DFT results

Q: What does RPBE on r2SCAN+rVV10 geometries give for a polar o-phase (Pca21) ZrO2 (111) layer between two grounded Cu (111) contacts (6 cation layers thick, fcc Cu strained to match the film, abrupt interfaces, single domain, polarization referenced to cubic fluorite) (remark: the same calculation in HSE06 missed its lab check; the electrode is strained by up to 5.3%)?
A: The electron barrier (interface that the polarization points away from) is 1.30 eV, the electron barrier (interface that the polarization points toward) is 1.18 eV, the hole barrier (interface that the polarization points away from) is 2.63 eV and the hole barrier (interface that the polarization points toward) is 2.76 eV.

Task: estimate the rev-vdW-DF2//r2SCAN+rVV10 result for the reaction AsH2C(CH3)3(g) → AsHC(CH3)3* + H* (dissociative adsorption) at neighbouring atoms of two dimers in one row (bare Si and bare Si) on clean Si(001)-2x1 (in-plane supercell area 2.36 nm²) (remark: not checked against measurements; the path was followed in a higher electronic state).
Answer: reaction energy (from the separated reactants to the product) -2.06 eV

Q: What does HSE06 + Boltzmann transport with a constant mean free path give for Lu6MoSb2 (#189) (structure optimized with r2SCAN) (remark: the same calculation in r2SCAN missed its lab check; without dispersion, so weakly bound layers or chains may lie too far apart; so anisotropic that a polycrystal's value can lie far from the mean)?
A: The apparent carrier density from the size of the mean Hall coefficient at 295 K is 0.131 ×10²² cm⁻³ and the Hall mobility at 295 K per nm of mean free path is 3.45 cm²/(V s).

Task: estimate the r2SCAN meta-GGA result for vacancy-mediated W diffusion in RuTi (#221) (Ti sublattice, paired with V_Ti, rich limits at the elemental references or the onset of spontaneous vacancy formation, other compounds not considered) (remark: this method missed its lab check; diffusion in real samples may be far faster).
Answer: activation energy of diffusion with equilibrium vacancies (Ru-rich) 5.64 eV and activation energy of diffusion with equilibrium vacancies (Ti-rich) 7.34 eV

Q: What does HSE06 on r2SCAN geometries give for Ga on Al's site at the threading screw (c-type) dislocation in AlN (P63mc) (Burgers vector [0001], line along [0001], lowest core structure found, one defect per 10.0 Å of line) (remark: the same calculation in r2SCAN missed its lab check in Si)?
A: The binding energy to the dislocation (positive if they attract, charge 0) is 0.27 eV.

Q: What does scalar-relativistic PBE0 give for an isolated neutral Y–Zr atom pair (lowest state found, referenced to the free atoms) (remark: not checked against measurements)?
A: The interaction energy (1.3 Å apart) is 54.72 eV, the interaction energy (1.4 Å apart) is 35.07 eV, the interaction energy (1.5 Å apart) is 22.04 eV, the interaction energy (1.6 Å apart) is 13.35 eV, the interaction energy (1.8 Å apart) is 3.699 eV and the interaction energy (2 Å apart) is 0.016 eV.

Q: What does LAK + Boltzmann transport with a constant relaxation time give for Y3WB7 (#63) (structure optimized with r2SCAN, axes chosen so that b > c > a) (remark: the same calculation in r2SCAN missed its lab check on Hall coefficients for a constant mean free path)?
A: The ordinary weak-field Hall coefficient at 295 K (negative if electron-like) (field along a) is -44.9 ×10⁻¹⁰ m³/C, the ordinary weak-field Hall coefficient at 295 K (negative if electron-like) (field along b) is -79.7 ×10⁻¹⁰ m³/C, the ordinary weak-field Hall coefficient at 295 K (negative if electron-like) (field along c) is -5.35 ×10⁻¹⁰ m³/C and the ordinary weak-field Hall coefficient at 295 K (negative if electron-like) (averaged over directions) is -43.3 ×10⁻¹⁰ m³/C.

Task: estimate the DFT (PBEsol) result for polar orthorhombic Hf0.5Zr0.5O2 (space group 29) with cation-site Sc at 6.25% and compensating O vacancies on 1.56% of the O sublattice (coherent with the (111) plane of the polar phase at -2% biaxial strain, in its own most stable orientation, one SQS supercell (Hf15Zr15Sc2O63)) (remark: not checked against measurements).
Answer: shortest edge of the pseudocubic cell 5.005 Å, middle edge of the pseudocubic cell 5.037 Å and longest edge of the pseudocubic cell 5.184 Å

Q: What does RPBE ΔSCF on r2SCAN+rVV10 geometries give for a Cl atom (in ClHSi; bonded to Si) of reacted SiH2Cl2 (split into ClH2Si (on Co and Si) and Cl (on Co and Si)) on clean CoSi2(111) surface with Si–Co–Si trilayer termination (surface coverage 0.91 nm⁻²) (remark: its lab check passed, but had no case like this; other products may be lower)?
A: The core-level Cl 2p3/2 binding energy (from the Fermi level, calibrated to one measured line) is 199.15 eV.

Q: What does harmonic transition-state theory on RPBE//rev-vdW-DF2 give for AlBr3(ads) → AlBr2(ads) + Br(ads) on Al-terminated γ-TiAl(110)?
A: The log10 of the forward rate constant in s⁻¹ (200 °C) is 11.6, the log10 of the forward rate constant in s⁻¹ (300 °C) is 11.8, the log10 of the forward rate constant in s⁻¹ (400 °C) is 11.9, the log10 of the backward rate constant in s⁻¹ (300 °C, per site at unit coverages) is 11.2 and the log10 of the reaction probability per collision from the gas (300 °C) is 0.0.

Task: estimate the DFT (PBEsol) result for an anatase cell of 16 TiO2 units with gallium replacing 1 of the titanium atoms and 1 Li in the interstices (stress-free C2 structure, lowest-energy arrangement identified, parent anatase axes, a ≤ b) (remark: not checked against measurements).
Answer: lattice constant a 3.784 Å, lattice constant b 3.784 Å, lattice constant c 9.538 Å and volume per formula unit 34.14 Å³

Q: What does r2SCAN meta-GGA give for N-doped 4H-SiC (P6₃mc, 0.781% of C sites substituted, 3.8×10²⁰ cm⁻³) (periodic array of neutral dopants, site beside 4 Si (hexagonal), at the undoped r2SCAN lattice, site symmetry 3m) (remark: the same calculation in HSE06 missed its lab check; another form is close in energy, and other methods may prefer it)?
A: The change from spin-orbit coupling in the optical effective mass (undoped host with as many electrons in rigid bands) is 0.0 %.

Task: estimate the r2SCAN+rVV10 result for CH2F2/TiN(100), clean surface (adsorbed as the whole molecule, 0.86 per square nanometre) (remark: this method missed its lab check; the program warned about an electronic state).
Answer: adsorption energy (negative if bound) -0.51 eV

Q: What does rev-vdW-DF2 with HSE06 band edges give for substitutional In on the Zr site in polar orthorhombic ZrO2 (atoms exchanged with reservoirs of the pure elements) (remark: not checked against measurements)?
A: The formation energy with Fermi level in mid gap is 6.00 eV and the most stable charge with Fermi level in mid gap is -1 e.

Task: estimate the r2SCAN ΔSCF result for a Zn atom (neighbours O at 1.95, 2.03, 2.04 and 2.49 Å; H at 1.69 Å; nearest metal In at 2.89 Å; 1.69 Å from the defect) at interstitial H (charge -1; as H on metal; nearest metals Zn at 1.7 Å, Zn at 1.8 Å, In at 2.1 Å, Zn at 3.1 Å and Zn at 3.7 Å) in a-InZnO (In:Zn = 1:2) (remark: not checked against measurements; a learned potential made the glass; usually not the lowest form at this charge; without the cell's charged background, about 0.2 eV higher per unit of positive charge).
Answer: core-level Zn 2p binding-energy shift (relative to its element's mean in the defect-free film) 0.13 eV

Task: estimate the LAK ΔSCF on r2SCAN geometries result for an O atom (neighbours Zn at 1.92 Å (which has 4 O), Zn at 2.01 Å (3 O), Zn at 2.07 Å (4 O), Zn at 2.13 Å (4 O); 2.49 Å from the defect) at an O vacancy (charge 0; the missing O was bonded to 1 In and 3 Zn; nearest metals In at 1.6 Å, Zn at 1.8 Å, Zn at 2.3 Å, Zn at 2.4 Å and Ga at 3.6 Å) in a-InGaZnO (In:Ga:Zn = 1:1:2) (remark: not checked against measurements; a learned potential made the glass).
Answer: core-level O 1s binding-energy shift (relative to its element's mean in the defect-free film) 0.47 eV

Q: What does RPBE-D3//r2SCAN+rVV10 give for Zr(NEtMe)4 adsorbed on a free monolayer of MoS2 (coverage 0.72 per nm², intact) (remark: not checked against measurements)?
A: The adsorption energy (negative if bound) is -1.02 eV.

Q: What does r2SCAN meta-GGA give for SnO2 (space group P42/mnm) with 3.12% of the Sn atoms replaced by Ta (8.6×10²⁰ cm⁻³) (periodic dopants in the neutral charge state, lattice vectors of the r2SCAN-relaxed undoped host, spin-orbit effects omitted) (remark: not checked against measurements)?
A: The band velocity relative to the undoped band's (corrected for the array's band folding, at the Fermi surface) is 0.97, the spectral weight kept by the unfolded band (at the Fermi surface) is 97 %, the share of the band on Ta (at the Fermi surface) is 0.5 % and the share of the band on the replaced atom before doping (at the Fermi surface) is 1.7 %.

Q: What does r2SCAN meta-GGA give for a Ga atom (bonded to 4 O; 2.44 Å from the defect) at an O vacancy holding two H (charge 0; as two H on metals; the missing O was bonded to 3 Ga; nearest metals Ga at 1.6 Å, Ga at 2.1 Å, Ga at 2.8 Å, Ga at 2.9 Å and Zn at 3.3 Å) in a-InGaZnO4 cooled at a rate of 3 × 10¹² K/s (remark: such values missed their lab check; a learned potential made the glass; includes a lasting rearrangement of the glass)?
A: The quadrupole coupling C_Q of ⁷¹Ga is 23.5 MHz and the field-gradient asymmetry η is 0.74.

Q: What does RPBE on r2SCAN geometries give for Ta-site Rh in amorphous Ni50Ta50 (site-averaged) (remark: not checked against measurements; a learned potential made the glass; only 2 sites gave a value; sites were chosen for an easy hop of the host's atom)?
A: The binding energy to a neighbouring Ta vacancy (positive if they attract) is -0.35 eV and the barrier to hop into a neighbouring Ta vacancy is 0.57 eV.

Task: estimate the PBEsol on r2SCAN+rVV10 geometries result for anatase-phase TiO2 with 1 Ti replaced by Sr and 2 O replaced by F in a cell of 16 formula units (lowest-energy configuration found, relaxed to zero stress, space group P-4m2, parent anatase axes with a ≤ b) (remark: not checked against measurements).
Answer: mean Born effective charge of Ti along a 6.30 e, mean Born effective charge of Ti along b 6.30 e, mean Born effective charge of Ti along c 5.61 e, mean Born effective charge of Sr along a 2.49 e, mean Born effective charge of Sr along b 2.49 e and mean Born effective charge of Sr along c 2.81 e

Q: What does transition-state theory on HSE06-D3(BJ)//r2SCAN+rVV10 give for the reaction H* + H* → H2(g) (recombinative desorption) at neighbouring atoms of two dimers in one row (Si-H and Si-H) on H-covered Si(001)-2×1, with one As atom as the first atom's partner in its dimer (no H on As, 2.36 nm² cell) (remark: r2SCAN+rVV10 missed its lab check on barriers)?
A: The log10 of the rate constant of crossing the barrier in s⁻¹ (400 °C) is -3.0, the log10 of the rate constant of crossing the barrier in s⁻¹ (600 °C) is 1.0, the log10 of the rate constant of crossing the barrier in s⁻¹ (800 °C) is 3.5 and the log10 of the rate constant of crossing the barrier in s⁻¹ (1000 °C) is 5.2.

Task: estimate the r2SCAN meta-GGA result for antipolar ZrO2 (orthorhombic, Pbca, No. 61) with site occupancies of 3.12% Gd (cation) and 1.56% F (anion) (fully relaxed Zr31GdO63F supercell, one special quasi-random structure) (remark: not checked against measurements).
Answer: energy relative to the polar Pca21 phase -8.6 meV per formula unit

Task: estimate the r2SCAN+rVV10 result for a surface Hf atom (bonded to 6 O, and to N of the adsorbate; 3.8 Å below the adsorbate-free surface's top heavy atom) beside intact adsorbed benzotriazole on a-HfO2 with OH coverage of 6.7 nm⁻² (surface coverage 0.84 nm⁻²) (remark: one small patch, and a learned potential made the glass).
Answer: shortest bond length Hf-O 2.01 Å, longest bond length Hf-O 2.27 Å and bond length Hf-N (to the adsorbate) 2.59 Å